Formula & Symmetry & System & Theory & Remark & Result \\
\hline
NaScPd2 & Fm-3m, no. 225 & - & PBE & - & volume 17.9 Å³/atom \\
CaRhF6 & R-3, no. 148 & - & r2SCAN & the magnetic order is undecided & net magnetic moment 0.12 μB/atom \\
IrPdCu6 & Fm-3m & - & r2SCAN & - & volume 12.3 Å³/atom \\
Ag2Hg2Cd & P-3m1, no. 164 & - & r2SCAN+rVV10 & - & net magnetic moment 0.00 μB/atom \\
NpNBr & P4/nmm, no. 129 & - & r2SCAN & - & volume 21.4 Å³/atom \\
baddeleyite-type niobium oxynitride(100) surface & P21/c, no. 14 & - & r2SCAN+rVV10 & - & semilocal electron affinity 5.26 eV; semilocal ionisation energy 7.22 eV \\
LuSbO4 & Cmmm, no. 65 & - & r2SCAN+rVV10 & - & net magnetic moment 0.00 μB/atom \\
lithium aluminum disulfide (LiAlS2) & P3m1, no. 156 & (11-20) slab & r2SCAN+rVV10 & - & ionization energy 5.63 eV \\
O in Al26Ga22N48 & - & - & VASP (PBEsol, Makov-Payne) & - & (+/−) depth -0.273 eV; correlation energy U 0.633 eV; optical ionisation energy 0.952 eV \\
Si: silicon with 2 N, 1 Si and 1 H added, in charge state +1, structure b602ec & - & - & our DFT code (PBEsol) & - & energy from the start -1.95 eV \\
BeAl2Te4 & I-42m, no. 121 & - & HSE06+D3 & - & net magnetic moment 0.00 μB/atom \\
Mo6SbS8(2-1-13) surface & R-3, no. 148 & - & r2SCAN & perhaps lowered by a distortion & surface energy 0.51 J/m2 \\
Pr3FeAl3Si2 & P-62m & - & r2SCAN & 4f moments left out & largest atomic moment 2.54 μB; magnetisation 0.00 T; size of the spin polarisation at Fermi level 0.0 %; lead of parallel spins over the best other order -232.8 meV per magnetic atom \\
solid solution of 20% GaAs in AlAs, doped to 10^19 cm⁻³ with Cd and to 10^18.7 cm⁻³ with Te (growth at 900 °C, anion share 0.85) & - & - & VASP (PBEsol with hybrid band edges) & - & log10 of the holes per cm³ 17.77; log10 of the solubility per cm³ 19.08; supersaturation -0.0487 eV \\
PbMgTeO6 & P312 & - & r2SCAN & - & formation energy -1.49 eV/atom \\
WC/HfO2 (1.4 nm)/SiO2 (0.7 nm) with 3 N in the oxygen plane & - & - & VASP (PBE) & - & threshold voltage 0.186 V; log10 of the gate leakage -1.61 A/cm²; effective work function 4.39 eV \\
Be2ZrTe4 & R-3m, no. 166 & - & r2SCAN+rVV10 & - & barrier to sliding 3.00 meV/Å² \\
LaAgC & C2/m, no. 12 & - & r2SCAN+rVV10 & - & density 6.46 g/cm³; energy above competing phases 138 meV/atom; cohesive energy 5.21 eV/atom; states at Fermi level 0.38 per eV per atom \\
RbNaO & P4/nmm, no. 129 & - & r2SCAN+rVV10 & - & net magnetic moment 0.00 μB/atom \\
ScSBr & F-43m, no. 216 & - & PBEsol & - & net magnetic moment 0.00 μB/atom \\
Al3BAs4O16 & I-4, no. 82 & - & r2SCAN & - & net magnetic moment 0.00 μB/atom \\
RbLiIn2O4 & R3m & - & r2SCAN & - & computed band gap 2.13 eV \\
AgCuHgI4 & I-4, no. 82 & - & r2SCAN & - & volume 36.3 Å³/atom \\
L12 TiNi3(111) surface & Pm-3m, no. 221 & spin-unpolarized & PBE & - & surface energy 2.04 J/m2 \\